Relaxed structures from a DFT study of an In vacancy near the interface of HfO2 on In-terminated InAs(001)

They can include metastable forms and reference structures, such as a clean host or a free molecule. Learned potentials proposed many of the starting structures, and made any amorphous part.

A periodic cell (As40H2Hf42In47O95, charge -1, net moment 2 μB), relaxed in r2SCAN:
226
Lattice="12.2171 0 0 0 12.2171 0 -0.5656 0.4822 28.2393" pbc="T T T"
O 0.928 0.704 0.062
In 5.901 3.247 0.242
In 12.08 2.753 0.283
In 8.601 6.884 0.425
In 9.294 11.906 0.453
In 2.864 0.073 0.815
In 2.759 6.533 0.781
As 10.655 7.964 1.626
As 1.212 4.641 1.738
As 7.359 4.9 1.74
As 7.352 10.807 1.792
As 10.381 1.613 1.856
As 4.542 8.032 1.876
As 4.551 1.688 1.986
As 1.287 10.636 2.097
In 11.904 6.235 3.249
In 2.877 3.279 3.336
In 8.872 3.306 3.295
In 9.012 9.29 3.272
In 11.998 0.137 3.415
In 5.889 6.342 3.428
In 5.979 0.112 3.482
In 2.952 9.252 3.589
As 1.332 1.727 4.845
As 10.461 4.719 4.848
As 7.448 1.751 4.912
As 4.286 4.868 4.928
As 1.313 7.621 4.885
As 7.475 7.856 4.883
As 10.441 10.833 4.894
As 4.464 10.842 5.029
In 2.844 0.197 6.388
In 8.968 0.182 6.439
In -0.095 3.323 6.444
In 5.847 3.294 6.398
In 8.953 6.27 6.371
In 12.034 9.259 6.362
In 5.905 9.23 6.575
As 1.507 5.03 7.667
As 4.195 7.552 7.653
As 10.561 1.704 7.88
As 4.328 1.752 7.927
As 7.401 4.796 7.92
As 10.495 7.768 7.913
As 1.375 10.789 7.874
As 7.479 10.845 7.983
In 9.006 3.263 9.337
In 2.754 3.389 9.328
In 2.965 9.189 9.326
In 5.858 0.172 9.395
In -0.113 6.251 9.38
In 5.795 6.376 9.365
In -0.167 12.314 9.373
In 9.009 9.266 9.494
As 1.297 1.722 10.847
As 7.455 1.731 10.798
As 10.451 4.821 10.92
As 4.406 10.781 10.918
As 4.302 4.847 10.964
As 1.347 7.839 10.992
As 7.393 7.772 11.002
As 10.661 10.717 10.972
In 8.958 12.282 12.164
In 5.975 3.329 12.283
In 2.828 12.367 12.307
In 11.933 3.206 12.353
In 2.793 6.341 12.597
In 8.932 6.284 12.559
In 5.952 9.35 12.569
In 0.006 9.348 12.726
As 4.491 1.678 13.64
As 10.232 1.702 13.723
As 7.717 10.822 13.911
As 1.237 4.608 14.006
As 7.342 4.699 14.107
As 10.574 7.674 14.15
As 4.292 7.96 14.164
As 1.527 11.078 14.204
In 5.995 12.373 15.102
In 3.079 3.169 15.21
In 11.835 0.437 15.289
In 8.525 2.736 15.483
In 11.514 5.557 15.502
In 5.594 6.102 15.473
In 9.392 9.478 15.659
In 3.238 9.737 15.925
O 11.068 10.813 16.033
O 10.071 4.147 16.129
O 3.921 4.904 16.058
O 5.161 10.829 16.222
O 6.681 1.708 16.439
O 2.728 1.722 16.605
O -0.146 2.007 16.782
H 8.236 9.33 16.934
O 9.416 1.711 17.185
O 1.572 9.275 17.301
O 5.616 6.346 17.642
O 10.911 8.357 17.582
O 11.786 5.378 17.688
O 8.431 6.544 17.656
Hf -0.272 10.12 17.722
Hf 10.708 3.232 17.821
O 4.131 9.068 17.805
Hf 1.455 1.705 18.019
Hf 3.867 5.302 18.06
Hf 5.68 10.378 18.173
Hf 5.842 1.827 18.268
O 4.699 3.374 18.306
O 0.789 11.955 18.288
O 2.277 3.93 18.545
Hf 10.239 6.73 18.498
O 7.53 11.412 18.524
O 4.904 12.301 18.492
O 10.12 10.907 18.613
O 2.294 6.554 18.688
Hf 9.081 0.507 18.796
Hf 7.074 6.817 18.991
O 6.91 8.896 18.995
Hf 2.577 8.691 19.07
O 0.107 3.099 19.203
O 9.747 4.601 19.152
O 7.552 2.041 19.269
Hf 0.763 5.17 19.434
O 10.029 2.131 19.645
O 2.599 1.306 19.675
O 0.461 9.626 19.668
Hf 8.639 9.972 19.719
O 2.899 10.603 19.752
O 9.023 7.792 19.861
O 4.358 5.133 20.043
O 11.756 6.871 19.974
O 7.232 5.086 20.076
Hf 3.47 3.236 20.229
O 4.339 7.928 20.18
O 5.337 10.471 20.241
Hf 8.466 3.515 20.321
O 5.045 1.911 20.426
Hf 1.217 11.511 20.393
Hf 4.234 12.142 20.458
O 11.726 12.535 20.576
O 8.997 11.861 20.743
O 2.136 4.923 20.984
Hf 11.532 2.389 21.105
O 1.838 7.873 21.108
O 10.22 9.549 21.235
Hf -0.059 8.429 21.264
O -0.296 4.551 21.39
Hf 3.458 6.525 21.406
O 6.877 7.32 21.473
Hf 5.611 8.92 21.496
O 7.67 9.781 21.695
O 1.226 2.533 21.822
O 2.64 12.185 21.824
O 5.803 12.362 21.899
O 9.72 3.249 21.99
O 6.967 3.302 22.031
O 8.877 5.868 22.042
Hf 8.874 7.972 22.013
Hf 10.567 11.523 22.083
O 0.397 10.461 22.166
O 3.724 2.937 22.276
Hf 6.902 5.319 22.333
O 4.995 5.629 22.505
Hf 5.501 1.979 22.593
O 10.857 7.459 22.648
O 11.181 1.181 22.71
Hf 10.557 5.108 22.812
O 4.222 8.076 22.775
Hf 1.413 4.483 22.879
Hf 2.311 1.466 23.225
O 5.582 10.122 23.234
Hf 7.15 11.424 23.157
O 2.728 5.898 23.31
O 9.032 12.27 23.416
O 0.082 5.648 23.836
Hf 9.839 1.953 23.994
O 8.603 8.074 23.975
O 10.835 10.629 24.046
O 4.082 1.068 24.085
O 6.692 1.075 24.085
O 11.093 3.524 24.132
O 1.007 0.429 24.347
O 1.87 3.177 24.315
O 6.851 5.365 24.344
Hf 4.529 6.159 24.423
Hf 0.72 10.597 24.372
Hf 4.262 9.271 24.559
O 9.825 5.753 24.678
O 0.386 8.591 24.698
O 2.74 10.593 24.709
Hf 10.594 7.837 24.805
O 8.381 3.041 24.879
O 7.756 10.547 24.962
O 5.761 7.832 25.063
O 3.191 7.661 25.258
O 4.132 4.547 25.402
O 10.644 0.957 25.534
Hf 11.578 4.814 25.725
Hf 7.477 8.595 25.727
Hf 9.612 11.214 25.66
Hf 7.003 1.839 25.945
Hf 8.256 4.885 25.893
O 9.71 9.143 26.045
Hf 3.909 12.272 26
Hf 1.353 7.373 26.108
O 5.038 10.45 26.062
O 1.369 5.34 26.192
Hf 0.356 1 26.307
Hf 2.543 3.673 26.286
O 11.528 6.828 26.253
O 0.218 11.108 26.324
O 2.427 1.463 26.453
O 8.22 0.504 26.639
O 0.253 3.119 26.589
O 8.09 6.769 26.617
O 5.279 1.276 26.69
O 6.908 3.651 26.971
O 10.018 4.356 26.96
H 2.89 6.721 27.42
O 1.017 8.458 27.744
O 6.926 8.918 27.663
O 10.086 11.191 27.674
O 3.489 11.515 27.86
O 3.391 4.056 27.977
In -0.413 10.01 28.188
In 5.172 10.118 28.227

A periodic cell (As40H2Hf42In47O95, charge -1), relaxed in r2SCAN:
226
Lattice="12.2171 0 0 0 12.2171 0 -0.5656 0.4822 28.2393" pbc="T T T"
O 0.922 0.699 0.066
In 5.9 3.238 0.244
In 12.075 2.748 0.285
In 8.601 6.879 0.428
In 9.293 11.902 0.457
In 2.865 0.072 0.809
In 2.755 6.53 0.785
As 10.652 7.964 1.631
As 1.208 4.633 1.737
As 7.359 4.892 1.739
As 7.351 10.805 1.797
As 10.38 1.608 1.865
As 4.544 8.03 1.872
As 4.553 1.679 1.988
As 1.285 10.639 2.095
In 11.908 6.234 3.249
In 2.883 3.277 3.334
In 8.872 3.305 3.302
In 9.008 9.286 3.281
In 11.998 0.133 3.425
In 5.883 6.331 3.424
In 5.978 0.107 3.491
In 2.952 9.251 3.582
As 1.333 1.729 4.848
As 7.442 1.753 4.92
As 10.465 4.718 4.852
As 4.265 4.882 4.923
As 1.331 7.609 4.878
As 7.468 7.847 4.884
As 10.446 10.821 4.906
As 4.46 10.836 5.033
In 2.84 0.194 6.391
In 8.965 0.177 6.449
In 5.827 3.306 6.404
In 8.951 6.267 6.372
In 12.047 9.238 6.377
In -0.086 3.33 6.455
In 5.894 9.215 6.58
As 1.523 5.042 7.67
As 4.176 7.54 7.655
As 10.56 1.706 7.88
As 4.319 1.754 7.932
As 7.392 4.798 7.922
As 10.497 7.754 7.921
As 1.376 10.784 7.882
As 7.471 10.835 7.984
In 8.999 3.26 9.339
In 2.738 3.388 9.342
In 2.967 9.181 9.34
In 5.853 0.17 9.397
In -0.111 6.226 9.39
In 5.784 6.382 9.373
In -0.173 12.31 9.377
In 9.006 9.258 9.497
As 7.45 1.727 10.8
As 1.291 1.714 10.856
As 10.441 4.816 10.928
As 4.402 10.78 10.925
As 4.298 4.843 10.97
As 1.34 7.833 10.998
As 7.389 7.768 11.007
As 10.656 10.711 10.975
In 8.953 12.276 12.168
In 5.972 3.325 12.289
In 2.823 12.362 12.316
In 11.926 3.199 12.359
In 2.788 6.337 12.604
In 8.926 6.28 12.568
In 5.949 9.347 12.574
In 0.003 9.344 12.732
As 4.488 1.674 13.645
As 10.226 1.696 13.729
As 7.713 10.817 13.917
As 1.232 4.602 14.01
As 7.338 4.694 14.114
As 10.57 7.669 14.155
As 4.289 7.957 14.167
As 1.523 11.072 14.211
In 5.991 12.368 15.107
In 3.075 3.165 15.214
In 11.83 0.431 15.294
In 8.521 2.731 15.488
In 11.51 5.552 15.506
In 5.59 6.098 15.478
In 9.389 9.471 15.666
In 3.235 9.731 15.93
O 11.064 10.807 16.038
O 10.067 4.142 16.134
O 3.917 4.9 16.062
O 5.158 10.823 16.226
O 6.679 1.703 16.443
O 2.725 1.718 16.609
O -0.149 2.002 16.786
H 8.234 9.325 16.941
O 9.414 1.705 17.189
O 1.569 9.269 17.305
O 5.613 6.341 17.646
O 10.909 8.352 17.586
O 11.783 5.372 17.692
O 8.428 6.539 17.66
Hf -0.274 10.115 17.727
Hf 10.705 3.227 17.825
O 4.128 9.062 17.81
Hf 1.452 1.699 18.022
Hf 3.864 5.297 18.064
Hf 5.677 10.373 18.177
Hf 5.839 1.822 18.272
O 4.696 3.369 18.309
O 0.787 11.949 18.291
O 2.274 3.925 18.549
Hf 10.236 6.725 18.502
O 7.528 11.406 18.529
O 4.901 12.296 18.496
O 10.118 10.902 18.618
O 2.29 6.549 18.693
Hf 9.078 0.501 18.8
Hf 7.071 6.811 18.996
O 6.906 8.891 19
Hf 2.574 8.685 19.074
O 0.105 3.093 19.207
O 9.745 4.595 19.157
O 7.55 2.036 19.273
Hf 0.76 5.164 19.438
O 10.026 2.125 19.649
O 2.596 1.301 19.679
O 0.459 9.621 19.672
Hf 8.636 9.966 19.723
O 2.897 10.598 19.755
O 9.02 7.787 19.865
O 4.355 5.128 20.047
O 11.753 6.866 19.978
O 7.229 5.081 20.08
Hf 3.467 3.23 20.233
O 4.336 7.923 20.184
O 5.334 10.466 20.244
Hf 8.463 3.51 20.325
O 5.043 1.906 20.429
Hf 1.215 11.505 20.397
Hf 4.231 12.137 20.462
O 11.723 12.529 20.579
O 8.994 11.856 20.748
O 2.133 4.918 20.988
Hf 11.53 2.384 21.108
O 1.835 7.867 21.112
O 10.218 9.543 21.239
Hf -0.062 8.423 21.267
O -0.298 4.546 21.394
Hf 3.456 6.52 21.41
O 6.874 7.314 21.476
Hf 5.609 8.914 21.499
O 7.668 9.775 21.699
O 1.224 2.528 21.826
O 2.638 12.179 21.827
O 5.801 12.357 21.902
O 9.718 3.244 21.994
O 6.965 3.297 22.034
O 8.875 5.862 22.045
Hf 8.872 7.966 22.016
Hf 10.565 11.518 22.087
O 0.394 10.456 22.169
O 3.721 2.932 22.279
Hf 6.899 5.314 22.336
O 4.993 5.623 22.509
Hf 5.499 1.974 22.596
O 11.178 1.175 22.714
O 10.854 7.453 22.652
Hf 10.555 5.103 22.815
O 4.22 8.07 22.778
Hf 1.411 4.477 22.884
Hf 2.309 1.46 23.228
O 5.58 10.117 23.237
Hf 7.148 11.418 23.159
O 2.725 5.893 23.314
O 9.03 12.264 23.421
O 0.08 5.643 23.84
Hf 9.836 1.949 23.996
O 8.601 8.068 23.978
O 10.834 10.624 24.049
O 4.08 1.063 24.089
O 6.69 1.07 24.088
O 11.092 3.518 24.135
O 1.869 3.171 24.319
O 6.848 5.36 24.348
O 1.005 0.424 24.351
Hf 4.527 6.154 24.427
Hf 0.718 10.591 24.376
Hf 4.261 9.265 24.562
O 9.824 5.747 24.682
O 0.384 8.585 24.702
O 2.739 10.588 24.713
Hf 10.592 7.832 24.809
O 8.379 3.036 24.881
O 7.753 10.542 24.964
O 5.759 7.827 25.067
O 3.189 7.656 25.262
O 4.13 4.542 25.408
O 10.641 0.953 25.537
Hf 11.576 4.809 25.728
Hf 7.475 8.59 25.73
Hf 9.609 11.209 25.662
Hf 7.001 1.834 25.947
Hf 8.254 4.88 25.896
O 9.708 9.138 26.048
Hf 3.908 12.265 26.002
Hf 1.351 7.368 26.111
O 5.038 10.445 26.063
O 1.367 5.334 26.194
Hf 0.352 0.994 26.31
Hf 2.541 3.668 26.29
O 11.526 6.822 26.257
O 0.216 11.103 26.327
O 2.424 1.456 26.46
O 8.217 0.499 26.643
O 0.252 3.114 26.591
O 8.089 6.765 26.619
O 5.276 1.271 26.693
O 6.906 3.646 26.973
O 10.016 4.35 26.963
H 2.885 6.714 27.424
O 1.014 8.454 27.747
O 6.927 8.915 27.666
O 10.083 11.187 27.676
O 3.489 11.508 27.861
O 3.39 4.047 27.982
In -0.416 10.006 28.191
In 5.173 10.114 28.228

A periodic cell (As40H2Hf42In47O95, charge -3), relaxed in r2SCAN:
226
Lattice="12.2171 0 0 0 12.2171 0 -0.5656 0.4822 28.2393" pbc="T T T"
In 5.731 9.622 0.019
O 1.077 0.706 0.072
In 5.91 3.234 0.284
In 8.616 6.877 0.42
In 0.207 2.681 0.478
In 9.332 11.948 0.461
In 2.815 6.545 0.778
In 2.921 12.199 0.946
As 10.671 7.955 1.611
As 7.4 4.887 1.729
As 10.471 1.643 1.833
As 7.388 10.821 1.776
As 1.328 4.677 1.856
As 4.564 8.032 1.926
As 4.59 1.664 2.005
As 1.29 10.599 2.139
In 8.939 3.308 3.293
In 12.004 6.365 3.335
In 9.028 9.287 3.267
In 12.021 0.138 3.447
In 3.064 3.328 3.441
In 6.021 0.093 3.504
In 5.872 6.229 3.46
In 2.845 9.125 3.667
As 1.392 1.741 4.838
As 10.514 4.748 4.837
As 7.503 1.743 4.906
As 7.481 7.826 4.856
As 10.463 10.819 4.901
As 4.444 10.806 4.988
As 4.218 5.001 5.082
As 1.45 7.428 5.097
In 5.847 3.333 6.282
In -0.109 9.196 6.259
In 2.875 0.185 6.392
In 9 0.176 6.432
In -0.036 3.348 6.434
In 8.98 6.275 6.371
In 5.898 9.212 6.537
As 1.555 5.026 7.729
As 4.197 7.555 7.687
As 10.594 1.719 7.867
As 4.372 1.768 7.899
As 7.41 4.782 7.895
As 10.532 7.781 7.901
As 1.376 10.775 7.855
As 7.483 10.831 7.961
In 2.762 3.348 9.333
In 9.02 3.269 9.309
In 5.818 6.368 9.348
In 2.984 9.209 9.319
In -0.148 12.308 9.344
In 5.871 0.176 9.359
In -0.105 6.235 9.371
In 9.021 9.257 9.461
As 7.469 1.733 10.782
As 1.305 1.695 10.863
As 10.449 4.824 10.925
As 4.419 10.8 10.918
As 4.321 4.835 10.961
As 1.355 7.847 10.991
As 7.408 7.768 10.998
As 10.667 10.717 10.957
In 8.975 12.29 12.14
In 11.941 3.207 12.335
In 5.993 3.33 12.272
In 2.841 12.36 12.315
In 5.957 9.348 12.543
In 2.808 6.341 12.57
In 8.94 6.286 12.556
In 0.012 9.348 12.706
As 4.498 1.69 13.641
As 10.236 1.708 13.72
As 7.713 10.84 13.89
As 1.235 4.619 13.997
As 7.344 4.705 14.113
As 10.572 7.688 14.153
As 4.295 7.968 14.156
As 1.529 11.077 14.21
In 5.996 12.382 15.096
In 3.071 3.176 15.196
In 11.843 0.444 15.278
In 8.524 2.742 15.473
In 11.512 5.568 15.493
In 5.588 6.107 15.462
In 9.369 9.512 15.622
In 3.232 9.742 15.913
O 11.055 10.83 16.032
O 10.068 4.158 16.127
O 3.911 4.913 16.053
O 5.165 10.836 16.218
O 6.676 1.71 16.446
O 2.712 1.736 16.602
O -0.158 2.02 16.783
H 8.259 9.35 16.938
O 9.405 1.725 17.187
O 1.557 9.286 17.301
O 5.602 6.36 17.638
O 8.422 6.557 17.648
O 10.913 8.369 17.592
O 11.778 5.392 17.686
Hf -0.287 10.134 17.718
Hf 10.698 3.245 17.817
O 4.113 9.088 17.802
Hf 1.443 1.719 18.016
Hf 3.852 5.312 18.05
Hf 5.667 10.393 18.168
Hf 5.83 1.838 18.268
O 4.687 3.384 18.296
O 0.777 11.971 18.291
O 2.262 3.943 18.536
Hf 10.23 6.744 18.493
O 7.516 11.428 18.526
O 4.886 12.313 18.489
O 10.109 10.924 18.613
O 2.281 6.569 18.688
Hf 9.069 0.522 18.798
Hf 7.062 6.831 18.981
O 6.897 8.911 18.982
O 9.739 4.615 19.148
Hf 2.557 8.709 19.066
O 0.095 3.114 19.204
O 7.541 2.054 19.27
Hf 0.747 5.182 19.433
O 10.017 2.145 19.645
O 2.589 1.326 19.672
O 0.445 9.642 19.667
Hf 8.627 9.985 19.715
O 2.882 10.619 19.751
O 9.012 7.81 19.851
O 4.342 5.144 20.028
O 11.744 6.884 19.972
O 7.217 5.096 20.053
Hf 3.456 3.249 20.227
O 4.321 7.946 20.172
O 5.317 10.483 20.235
Hf 8.456 3.531 20.32
O 5.032 1.923 20.419
Hf 1.2 11.523 20.399
Hf 4.217 12.156 20.457
O 11.714 12.552 20.58
O 8.987 11.875 20.742
O 2.121 4.931 20.975
Hf 11.518 2.41 21.109
O 1.821 7.893 21.102
O 10.204 9.564 21.233
Hf -0.078 8.447 21.265
O -0.309 4.57 21.392
Hf 3.438 6.539 21.39
O 6.86 7.331 21.45
Hf 5.596 8.933 21.49
O 7.653 9.792 21.682
O 1.208 2.544 21.828
O 2.623 12.204 21.82
O 5.795 12.372 21.886
O 6.951 3.317 22.015
O 9.708 3.273 21.984
O 8.858 5.879 22.025
Hf 8.858 7.983 22.008
Hf 10.555 11.541 22.09
O 0.38 10.47 22.162
O 3.711 2.951 22.267
Hf 6.877 5.333 22.314
O 4.967 5.633 22.47
Hf 5.487 1.985 22.589
O 10.841 7.473 22.64
O 11.148 1.204 22.705
Hf 10.535 5.122 22.821
O 4.216 8.078 22.767
Hf 1.389 4.507 22.88
Hf 2.299 1.484 23.241
O 5.566 10.133 23.227
Hf 7.136 11.437 23.161
O 2.705 5.922 23.289
O 9.019 12.28 23.415
O 0.059 5.656 23.849
Hf 9.826 1.962 24.018
O 8.578 8.104 23.959
O 10.827 10.651 24.049
O 4.085 1.076 24.057
O 6.681 1.08 24.074
O 11.064 3.538 24.147
O 0.968 0.439 24.325
O 1.845 3.2 24.304
O 6.786 5.402 24.31
Hf 4.526 6.178 24.395
Hf 0.706 10.605 24.39
O 9.794 5.789 24.648
Hf 4.246 9.281 24.562
O 0.363 8.598 24.698
O 2.733 10.619 24.698
O 8.339 3.059 24.838
Hf 10.569 7.845 24.805
O 7.735 10.572 24.964
O 5.74 7.847 25.059
O 3.165 7.676 25.239
O 4.1 4.574 25.37
O 10.651 0.964 25.535
Hf 7.45 8.618 25.735
Hf 9.599 11.23 25.668
Hf 11.516 4.814 25.764
Hf 6.993 1.849 25.939
Hf 8.217 4.902 25.888
O 9.681 9.158 26.035
Hf 3.898 12.268 26.005
Hf 1.333 7.368 26.11
O 5.027 10.436 26.063
O 1.332 5.338 26.22
Hf 0.376 1.009 26.311
O 2.428 1.487 26.347
Hf 2.536 3.693 26.274
O 11.499 6.839 26.256
O 0.241 11.123 26.333
O 8.23 0.531 26.631
O 0.215 3.12 26.624
O 8.062 6.794 26.59
O 5.279 1.258 26.674
O 6.87 3.656 26.943
O 9.912 4.42 26.894
H 2.896 6.725 27.397
O 1.023 8.459 27.735
O 6.922 8.922 27.665
O 10.106 11.217 27.66
O 3.483 11.521 27.85
O 3.412 4.029 27.951
In -0.409 10.012 28.226

A periodic cell (As40H2Hf42In47O95, charge -2, net moment 1 μB), relaxed in r2SCAN:
226
Lattice="12.2171 0 0 0 12.2171 0 -0.5656 0.4822 28.2393" pbc="T T T"
O 1.065 0.658 0.078
In 5.906 3.133 0.258
In 8.627 6.846 0.381
In 0.171 2.634 0.453
In 9.351 11.916 0.453
In 2.841 6.509 0.754
In 2.923 12.157 0.906
As 10.706 7.91 1.539
As 7.427 4.82 1.668
As 1.359 4.618 1.825
As 7.418 10.789 1.792
As 10.487 1.589 1.862
As 4.597 8.016 1.875
As 4.629 1.539 2.029
As 1.316 10.542 2.143
In 11.916 6.213 3.212
In 9.124 9.266 3.211
In 8.916 3.251 3.277
In 6.036 6.321 3.347
In 3.041 3.196 3.375
In 12.061 0.085 3.455
In 3.017 9.202 3.634
In 6.023 12.185 3.592
As 10.501 4.676 4.837
As 7.616 7.818 4.802
As 1.448 1.643 4.881
As 7.505 1.699 4.915
As 4.49 4.814 4.864
As 1.255 7.636 4.888
As 10.496 10.79 4.92
As 4.565 10.635 5.206
As 2.19 5.569 5.864
In 8.997 0.137 6.446
In 12.083 3.177 6.384
In 5.974 3.269 6.427
In 8.955 6.195 6.374
In 12.053 9.277 6.465
In 2.902 12.28 6.46
In 6.076 8.904 6.734
As 4.354 1.749 7.909
As 10.54 1.666 7.926
As 10.438 7.784 7.928
As 1.195 4.796 8.041
As 7.272 4.948 7.982
As 1.5 10.648 8.007
As 7.476 10.851 7.981
In 5.486 7.053 9.005
In 8.918 3.316 9.297
In -0.12 12.275 9.392
In 5.852 12.376 9.407
In 2.901 3.343 9.477
In 3.119 8.895 9.461
In 8.979 9.321 9.535
In 11.937 6.398 9.581
As 7.42 1.763 10.793
As 4.395 5.075 10.825
As 1.288 1.734 10.877
As 7.301 7.813 10.95
As 4.369 10.802 10.945
As 10.346 4.814 10.97
As 10.656 10.746 11.011
As 1.278 7.878 11.128
In 5.936 3.434 12.206
In 8.938 12.33 12.155
In 2.811 12.383 12.343
In 11.903 3.23 12.363
In 8.807 6.31 12.55
In 2.778 6.307 12.589
In 5.948 9.402 12.569
In -0.063 9.388 12.821
As 4.476 1.756 13.604
As 10.212 1.724 13.74
As 7.694 10.883 13.921
As 1.199 4.621 14.026
As 7.285 4.708 14.119
As 4.267 7.983 14.148
As 10.469 7.688 14.165
As 1.509 11.108 14.248
In 5.947 12.42 15.089
In 3.048 3.181 15.208
In 11.809 0.452 15.303
In 8.49 2.745 15.488
In 11.451 5.574 15.496
In 5.547 6.128 15.468
In 9.323 9.528 15.654
In 3.224 9.742 15.92
O 11.031 10.823 16.039
O 10.025 4.155 16.147
O 3.88 4.92 16.065
O 5.142 10.859 16.219
O 6.657 1.728 16.45
O 2.712 1.73 16.606
O -0.167 2.027 16.791
H 8.219 9.366 16.976
O 9.396 1.71 17.195
O 1.551 9.277 17.303
O 5.588 6.353 17.646
O 10.899 8.362 17.596
O 11.761 5.379 17.689
O 8.411 6.548 17.655
Hf -0.295 10.121 17.718
Hf 10.683 3.238 17.828
O 4.113 9.083 17.804
Hf 1.438 1.716 18.018
Hf 3.842 5.304 18.062
Hf 5.665 10.391 18.164
Hf 5.823 1.838 18.279
O 4.673 3.378 18.308
O 0.769 11.965 18.287
O 2.251 3.931 18.55
Hf 10.219 6.732 18.497
O 7.512 11.42 18.538
O 4.885 12.309 18.494
O 10.105 10.917 18.624
O 2.27 6.557 18.695
Hf 9.064 0.513 18.809
Hf 7.049 6.818 18.987
O 6.884 8.899 18.999
Hf 2.556 8.697 19.065
O 0.085 3.105 19.212
O 9.731 4.609 19.165
O 7.534 2.047 19.28
Hf 0.738 5.173 19.437
O 2.575 1.307 19.677
O 10.009 2.137 19.655
O 0.44 9.634 19.666
Hf 8.621 9.972 19.717
O 2.879 10.606 19.753
O 9.006 7.798 19.857
O 4.331 5.13 20.045
O 11.737 6.873 19.974
O 7.207 5.083 20.063
Hf 3.441 3.24 20.239
O 4.318 7.926 20.171
O 5.313 10.473 20.233
Hf 8.452 3.521 20.333
O 5.019 1.915 20.429
Hf 1.199 11.52 20.387
Hf 4.214 12.143 20.458
O 11.704 12.537 20.579
O 8.976 11.861 20.761
O 2.11 4.927 20.989
Hf 11.517 2.396 21.111
O 1.819 7.883 21.107
O 10.205 9.55 21.24
Hf -0.08 8.434 21.26
O -0.312 4.555 21.403
Hf 3.432 6.529 21.401
O 6.859 7.315 21.459
Hf 5.596 8.919 21.48
O 7.655 9.772 21.681
O 1.214 2.535 21.828
O 2.621 12.191 21.823
O 5.798 12.361 21.881
O 6.95 3.303 22.023
O 9.71 3.25 22
O 8.858 5.856 22.031
Hf 8.86 7.963 22.004
Hf 10.559 11.524 22.089
O 0.386 10.46 22.163
O 3.709 2.94 22.282
Hf 6.873 5.32 22.319
O 4.965 5.626 22.486
Hf 5.487 1.973 22.588
O 10.842 7.452 22.643
O 11.168 1.184 22.713
Hf 10.537 5.105 22.826
O 4.209 8.076 22.762
Hf 1.388 4.491 22.892
Hf 7.148 11.42 23.136
Hf 2.299 1.468 23.235
O 5.577 10.12 23.22
O 2.707 5.903 23.311
O 9.031 12.264 23.43
O 0.062 5.646 23.864
Hf 9.843 1.944 24.016
O 8.585 8.077 23.96
O 4.083 1.059 24.063
O 6.681 1.057 24.071
O 10.84 10.632 24.051
O 11.081 3.521 24.154
O 0.98 0.415 24.333
O 1.846 3.177 24.319
O 6.788 5.368 24.321
Hf 4.528 6.153 24.411
Hf 0.721 10.58 24.368
Hf 4.257 9.264 24.548
O 9.797 5.76 24.66
O 0.372 8.575 24.698
O 2.745 10.6 24.696
O 8.352 3.03 24.848
Hf 10.576 7.818 24.804
O 7.747 10.55 24.947
O 5.745 7.826 25.049
O 3.178 7.659 25.246
O 4.103 4.56 25.414
O 10.659 0.94 25.542
Hf 7.456 8.601 25.709
Hf 9.606 11.204 25.655
Hf 11.52 4.792 25.772
Hf 7.003 1.814 25.931
Hf 8.221 4.871 25.886
O 9.691 9.137 26.032
O 5.055 10.431 26.043
Hf 3.91 12.253 25.986
Hf 1.344 7.337 26.091
O 1.335 5.309 26.237
Hf 0.379 0.97 26.306
Hf 2.535 3.659 26.285
O 11.506 6.819 26.262
O 0.264 11.088 26.332
O 2.432 1.452 26.37
O 8.233 0.494 26.639
O 0.22 3.088 26.633
O 8.065 6.773 26.568
O 5.281 1.251 26.684
O 6.877 3.617 26.943
O 9.922 4.393 26.913
H 2.94 6.666 27.392
O 1.061 8.417 27.732
O 6.936 8.902 27.653
O 10.129 11.19 27.66
O 3.501 11.476 27.834
O 3.393 3.937 27.994
In -0.378 9.978 28.185
In 5.212 10.116 28.224
